Calculated properties

DFT-PBEsol run on Zr4HfCrN6 [C2/m] finished: E_form = -1.4 eV per atom